Calculated properties

| compound | space group | case | theory | remark | highest zone-center phonon [cm⁻¹] |
|---|---|---|---|---|---|
| bromosilane | Cmc21, orthorhombic | pressurized to 4 GPa | LDA | without LO-TO splitting | 2233 |
| In3AlP2N2 | Pmm2 | - | GGA-PBEsol | without LO-TO splitting | 495 |
| PbP2Te4 | R-3m | on the lattice of PbAs2Te4 | r2SCAN+rVV10 | without LO-TO splitting | 257 |
| Zr2SSeTe2 | P3m1, trigonal | -3% (0001) biaxial strain | rVV10 | without LO-TO splitting | 298 |
| ZrV4W | F-43m, cubic | pressurized to 9 GPa | r²SCAN | without LO-TO splitting | 367 |
| BaMgOPo | P63mc, hexagonal | +1% (0001) biaxial strain | GGA-PBEsol | without LO-TO splitting | 615 |
| TaPtGa | P63/mmc, hexagonal | - | PET-OMat-S (machine-learned potential) | without LO-TO splitting | 221 |
| ScAl2N3 | I-4m2, tetragonal | under uniaxial strain of -1.5% in the [100] direction | r²SCAN | without LO-TO splitting | 776 |